Calculated properties

Ga6AlPAs6 in R3m, neutral Al interstitial, 42-atom cell, from the pure elements
functional: r2SCAN+D3(BJ)
ΔE_f: 3.88 eV

Au2 Cs3 I1 in P4/mmm, #123, V_{Au}^{0} defect, 24-atom host supercell, chemical potentials taken from the elemental phases
functional: hybrid DFT (HSE06)
remark: doubtful: it includes the strain energy of another functional's geometry
ΔE_f: 0.65 eV

Ge1 Ni5 Pt1 Si5 in Pm, #6, B_{i}^{0} defect, 24-atom host supercell, chemical potentials taken from the elemental phases
functional: hybrid DFT (HSE06)
remark: doubtful: it includes the strain energy of another functional's geometry
ΔE_f: 2.63 eV

calcium gallate (CaGa2O4) in Fd-3m, #227, V_{Ga}^{0} defect, 28-atom host supercell, chemical potentials taken from the elemental phases
functional: DFT (LDA)
remark: doubtful: it includes the strain energy of another functional's geometry
ΔE_f: 9.61 eV

Mo3 S6 Se2 V1 in Cm, #8, neutral vanadium-on-Mo antisite (next to 6 S), 24-atom host supercell, chemical potentials taken from the elemental phases
functional: MACE-MPA-0 (machine-learned potential)
remark: doubtful: it includes the strain energy of another functional's geometry
ΔE_f: -0.09 eV

ordered AlSCl0.5Br0.5 in Cm, #8, V_{Br}^{0} defect, 36-atom host supercell, chemical potentials taken from the elemental phases
functional: PET-OMat-S+D3(BJ) (machine-learned potential)
ΔE_f: 3.28 eV

Ge1 W3 in Pm-3n, #223, C_{i}^{0} defect, 32-site supercell, μ_W at the W-rich limit
functional: hybrid DFT (HSE06)
remark: doubtful: it includes the strain energy of another functional's geometry
ΔE_f: 3.93 eV

Hf1 N7 Zr6 in C2/m, #12, O_{i}^{0} defect, 28-atom host supercell, chemical potentials taken from the elemental phases
functional: r2SCAN+D3(BJ)
ΔE_f: -0.71 eV

Ru2 Ta1 Ti3 in P4/mmm, #123, V_{Ti}^{0} defect (8-fold site), 24-atom host supercell, chemical potentials taken from the elemental phases
functional: PET-OMat-S (machine-learned potential)
ΔE_f: 3.79 eV

Au1 S2 Sc4 Se1 in P2/m, #10, V_{Sc}^{0} defect (next to 1 Au, 3 S and 2 Se), 32-atom host supercell, chemical potentials taken from the elemental phases
functional: PET-MAD-S 1.6 (machine-learned potential)
ΔE_f: 1.66 eV

Cu1 Ni4 Sc1 in F-43m, #216, Cu_{Ni}^{0} defect, 24-atom host supercell, chemical potentials taken from the elemental phases
functional: hybrid DFT (HSE06)
remark: doubtful: it includes the strain energy of another functional's geometry
ΔE_f: 0.07 eV

Ti2V11 in R-3m, neutral V vacancy (16-fold site), 52-atom cell, V-rich
functional: DFT (r2SCAN)
ΔE_f: 4.86 eV